Pca2₁ ZrO2 with 6.25% Nd on cation sites, compensated by vacancies on 1.56% of O sites, 0% biaxially strained (111) film, disorder represented by a single Zr30Nd2O63 SQS, concerted polarization flip via Pbcm as the oxygens pass between cations from one side of their plane to the other | r²SCAN+rVV10 (remark: 4f levels left out) | volume per cation site (at the transition state) 33.91 Å³ | theoretical band gap (at the transition state) 3.77 eV
tetragonal GeO2, substitutional iron impurity at the germanium site, charge +1, spin 3/2, about D2h symmetry, nucleus: O with 1 Fe at 1.84 Å and 2 Ge at 1.90 to 1.97 Å, 1.84 Å from the atom with the most spin, mean of 4 alike | PBEsol on HSE06 geometries (remark: not a gapped ground state in this method) | isotropic ¹⁷O hyperfine coupling a -2.47 MHz | axial ¹⁷O hyperfine coupling b (A∥ = a + 2b) -6.43 MHz | quadrupole coupling eQVzz/h of ¹⁷O 6.46 MHz | net spin on the atom (in its Voronoi cell) 0.106 electrons
rutile TiO2, magnesium-vacancy pair (Mg_Ti–V_O), charge -1, spin 1/2, about C1 symmetry, nucleus: Ti with 6 O at 1.91 to 2.03 Å, 3.53 Å from the atom with the most spin, mean of 2 alike | hybrid DFT (HSE06) (remark: hardly checked against measurements for such a metal; much of the isotropic part may be the PAW potential's error; the orbital term is left out, and may be large) | principal ⁴⁷Ti hyperfine value (smallest in size) -1.73 MHz | principal ⁴⁷Ti hyperfine value (middle in size) -1.98 MHz | principal ⁴⁷Ti hyperfine value (largest in size) -2.94 MHz | core-polarization part of the isotropic ⁴⁷Ti hyperfine coupling 0.99 MHz
hydroxylated MgO(111) with 6.6 of its 13.1 bridging OH groups per nm² replaced by F, A = 0.92 nm² per surface cell | r²SCAN+rVV10 | number of broken back bonds in the cell 0
β-Si3N4(0001) with 6.0 NH2 and 6.0 NH per nm², reaction N-SiH2Cl* + NH3 + NH3 → N-SiH2(NH2)* + NH3·HCl (co-reactant's ligand exchange; following N-H* + SiH2Cl2 → N-SiH2Cl* + HCl; the grafted Si is bonded to one NH of the surface), 1.50 nm² cell | ωB97M-V//r²SCAN+rVV10 with a CCSD(T) cluster correction (remark: r2SCAN+rVV10 missed its lab check on barriers) | activation barrier (largest rise from a minimum to a saddle) 0.43 eV | transition-state energy (relative to the separated reactants) -0.18 eV | reverse barrier (largest rise from a minimum to a saddle) 0.23 eV
Ta(CH2)(ads) → Ta(ads) + CH2(ads) on ε-TaN(10-11), N termination | harmonic transition-state theory on rev-vdW-DF2 (remark: this method missed its lab check on barriers) | log10 of the forward rate constant in s⁻¹ (200 °C) 4.3 | log10 of the forward rate constant in s⁻¹ (300 °C) 5.8 | log10 of the forward rate constant in s⁻¹ (400 °C) 6.8 | log10 of the backward rate constant in s⁻¹ (300 °C, per site at unit coverages) 9.1
baddeleyite-type HfO2, carbon-sulfur pair (C_O–S_O), charge +2, on the O site with 3 Hf at 2.04 to 2.14 Å, atom: Hf with 5 O at 2.06 to 2.36 Å, 1 C at 2.16 Å and 1 S at 2.41 Å, 2.2 Å from the defect | PBEsol ΔSCF on r²SCAN geometries (remark: such values missed their lab check, which had only other elements; the frozen core may make Hf's shifts 10 to 20% too large) | core-level Hf 4f binding-energy shift (relative to the perfect crystal) -0.41 eV
Mo1 N1 [Pnma], O_i diffusion, resting configuration: O substituting for N, displaced N atom pushed off its site, minimum-diffusivity direction [100] | RPBE + harmonic transition-state theory on rescaled r²SCAN geometries and vibrations (remark: not checked against measurements; the lowest interstitial has a host atom off its site, which may take a high barrier to reach; in the undisturbed crystal it would dissolve less, bind to vacancies much more strongly and perhaps move faster; the small cell strains the saddle, raising its energy; one saddle of the network is mostly a move of host atoms, with an assumed prefactor; one hop wasn't confirmed by a DFT saddle, so a barrier may be higher; a lower path may have been missed; most of the impurity would be trapped at vacancies, so a measured diffusivity would be lower; reaching this path from the most stable site may cost more) | log10 of the diffusivity in m²/s (100 °C) -49.9 | log10 of the diffusivity in m²/s (400 °C) -30.8 | log10 of the diffusivity in m²/s (800 °C) -21.9 | activation energy of diffusion (Arrhenius slope at 400 °C) 3.18 eV | log10 of the diffusion prefactor D0 in m²/s (400 °C) -7.0
Pt(CH3)2 + H2S → PtH(CH3)2(SH) (gas phase, oxidative addition) | CCSD(T)//ωB97X-D3(BJ) (remark: the same calculation in ωB97M-V missed its lab check on transition metals' reaction enthalpies; a species has a lower, rearranged form; the path may end in a higher isomer of the product) | reaction enthalpy at 298 K -71.5 kJ/mol
substitutional fluorine impurity (F_O) in an amorphous oxide of In and Ga in the atomic ratio 1:2, site-averaged | DD-PBE0 (remark: a learned potential made the glass; not checked against measurements; a lower hop is often missed; one hop doesn't show how mobile it is; the sites that gave a value needn't be typical) | lowest single-hop barrier (charge +1, F moves to another place) 1.74 eV
amorphous Ga-Zn mixed oxide with a molar Ga-to-Zn ratio of 5:1, O atom (bonded to 2 Ga and 1 Zn; 3.93 Å from the defect) at interstitial H (charge +1; as a hydroxyl; nearest metals Ga at 2.5 Å, Ga at 2.6 Å, Ga at 2.6 Å, Ga at 2.7 Å and Ga at 3.3 Å) | HSE06 on r²SCAN geometries (remark: such values missed their lab check; a learned potential made the glass; includes a lasting rearrangement of the glass) | quadrupole coupling C_Q of ¹⁷O 6.27 MHz
non-crystalline In–Ga–Zn oxide with [In]:[Ga]:[Zn] = 1:3:2, O atom (bonded to 1 In, 1 Ga and 2 Zn; 3.75 Å from the defect) at an O vacancy with one H 2.6 Å away (charge -1; as H on metal; the missing O was bonded to 1 Ga and 3 Zn; the metals nearest to the vacant site are Ga at 1.5 Å, Zn at 1.7 Å, Zn at 1.8 Å, Zn at 3.0 Å and Ga at 3.3 Å) | LAK on r²SCAN geometries (remark: such values missed their lab check; a learned potential made the glass; metals trap two of the electrons, and in HSE06 such forms are almost never as stable as charge +1; the sign means little, as η is near 1) | quadrupole coupling C_Q of ¹⁷O -1.53 MHz
the reaction Ti(CH3CH(CH3)O)3* → Ti(CH3CH(CH3)O)2* + CH3CH(CH3)O* on Si/Ti-terminated Ti5Si3(0001) | harmonic transition-state theory on optB88-vdW//rev-vdW-DF2 (remark: the same calculation in rev-vdW-DF2 missed its lab check on barriers; the program warned about an electronic state) | log10 of the forward rate constant in s⁻¹ (200 °C) 6.9 | log10 of the forward rate constant in s⁻¹ (300 °C) 8.0 | log10 of the forward rate constant in s⁻¹ (400 °C) 8.8 | log10 of the backward rate constant in s⁻¹ (300 °C, per site at unit coverages) 2.2
amorphous In-Zn mixed oxide with a molar In-to-Zn ratio of 5:1, O atom (of a hydroxyl; neighbours Zn at 2.18 Å (which has 5 O), In at 2.27 Å (6 O), In at 2.37 Å (6 O); H at 0.970 Å; 0.97 Å from the defect) at interstitial H (charge -1; as a hydroxyl; nearest metals In at 2.4 Å, Zn at 2.5 Å, In at 2.7 Å, In at 2.9 Å and In at 2.9 Å) | DFT (r2SCAN) (remark: such values missed their lab check; a learned potential made the glass; it may ionize in a larger cell; metals trap two of the electrons, and in HSE06 such forms are almost never as stable as charge +1) | quadrupole coupling C_Q of ¹⁷O -6.31 MHz | field-gradient asymmetry η 0.41
amorphous In-Zn mixed oxide with a molar In-to-Zn ratio of 1:3, O atom (bonded to 4 Zn; 3.40 Å from the defect) at interstitial H (charge -1; as a hydroxyl; nearest metals In at 2.5 Å, Zn at 2.5 Å, Zn at 2.6 Å, Zn at 2.6 Å and Zn at 2.7 Å) | DFT (r2SCAN) (remark: not checked against measurements; a learned potential made the glass; it may ionize in a larger cell; metals trap two of the electrons, and in HSE06 such forms are almost never as stable as charge +1; includes a lasting rearrangement of the glass; without the cell's charged background, about 0.2 eV higher per unit of positive charge; with the core hole its sign may differ) | initial-state O 1s binding-energy shift (relative to its element's mean in the defect-free film) -0.23 eV | initial-state O 1s binding-energy shift (relative to the same atom without the defect) 0.13 eV
α-quartz SiO2, hafnium-nitrogen pair (Hf_Si–N_O), charge +1, spin 1, about C1 symmetry, nucleus: N with 1 Si at 1.81 Å and 1 Hf at 2.33 Å, part of the defect and with the most spin | r²SCAN on HSE06 geometries (remark: in a test radical the isotropic part was over 25% off the all-electron value) | isotropic ¹⁴N hyperfine coupling a 49.5 MHz | axial ¹⁴N hyperfine coupling b (A∥ = a + 2b) -22.0 MHz
MgZn3Se4 [P-43m], P on Mg's site, an ordered alloy | hybrid DFT (HSE06) | zero phonon line (hole capture at charge 0) 1.76 eV | relaxation energy (hole capture at charge 0) 0.98 eV | mean phonon energy (hole capture at charge 0) 19 meV | lower bound on the Huang Rhys factor (hole capture at charge 0) 53.0 | classical barrier to nonradiative capture (hole capture at charge 0) 0.15 eV | emission peak if radiative (hole capture at charge 0) 0.78 eV
clean Si(100)-p(2×2) with buckled dimers, one impact of a neutral 25 eV Br atom, incidence along the surface normal, lateral distance 1.79 Å to an Si atom at the top and 0.84 Å to an Si atom 1.4 Å below the top, slab temperature 0 K | r²SCAN+rVV10 on r²SCAN geometries (remark: not checked against measurements; a longer run might end differently; one trajectory, not a mean) | lasting energy change (of the relaxed slab holding the Br and whatever left it, at rest, over the untouched slab and the free projectile) -1.59 eV
Al3 Nb1 [I4/mmm], tI8 D0₂₂, stretched along [111] under uniaxial stress | DFT (r2SCAN) | strain energy (at 1% tensile strain) 1.3 meV/atom | strain energy (at 2.5% tensile strain) 8.0 meV/atom | strain energy (at 5% tensile strain) 30.0 meV/atom | strain energy (at 7.5% tensile strain) 63.5 meV/atom | strain energy (at 10% tensile strain) 106.1 meV/atom | strain energy (at 12.5% tensile strain) 155.4 meV/atom
O1 Zn1, copper-magnesium pair (Cu_Zn–Mg_Zn), charge +1, spin 1, about C1 symmetry, nucleus: O with 1 Cu at 1.89 Å, 1 Mg at 1.97 Å and 2 Zn at 2.03 to 2.04 Å, 1.89 Å from the atom with the most spin | r²SCAN on HSE06 geometries (remark: in a test radical the isotropic part was over 25% off the all-electron value) | isotropic ¹⁷O hyperfine coupling a -13.9 MHz | axial ¹⁷O hyperfine coupling b (A∥ = a + 2b) -8.49 MHz
gaseous Se(OH)(OtBu), name: (tert-butoxo)(hydroxo)selenium | ωB97M-V without VV10//ωB97X-D3(BJ) | dipole moment 0.69 D
hafnon (HfSiO4), nitrogen-silicon pair (N_O–Si_Hf), charge +3, atom: N with 2 O at 1.46 Å, 1 Si at 1.85 Å and 1 Hf at 2.91 Å, part of the defect | HSE06 ΔSCF on r²SCAN geometries (remark: such values missed their lab check) | core-level N 1s binding-energy shift (relative to N on O's site at charge -1) 8.28 eV
the aqueous cleavage of the Si-N bond of Si(OH)3-NHSiH3 (a cluster model of silicon nitride) by HF, 2 further explicit waters, etchant at 1 mol/L, associative path | r²SCAN-D4/SMD//B3LYP-D4 (remark: this method missed its lab check) | Gibbs energy of the reactant complex relative to the separated reactants (25 °C) 14.0 kJ/mol | Gibbs energy of the first transition state relative to the separated reactants (Si-F forms, 25 °C) 46.4 kJ/mol | Gibbs energy of the intermediate relative to the separated reactants (adduct, 25 °C) -16.0 kJ/mol | Gibbs energy of the second transition state relative to the separated reactants (Si-N breaks, 25 °C) -3.1 kJ/mol | Gibbs energy of the product complex relative to the separated reactants (25 °C) -43.4 kJ/mol
missing O atom with H added, near the boundary of amorphous SiO2 on amorphous InGaZnO4 (model 2), distance from interface 1 into the amorphous InGaZnO4: 6.6 Å | hybrid DFT (HSE06) (remark: one site in one model; the defect moves or rebonds away from this site; a lower structure may be missing; the passivant doesn't stay bonded at the defect; an unsure charge correction; its depth differs with its charge; not checked against measurements) | binding energy (positive if bound) relative to a free H atom (Fermi level at the VBM of amorphous InGaZnO4) 5.21 eV | binding energy (positive if bound) relative to a free H atom (Fermi level at mid-gap of amorphous InGaZnO4) 3.90 eV | binding energy (positive if bound) relative to a free H atom (Fermi level at the CBM of amorphous InGaZnO4) 2.59 eV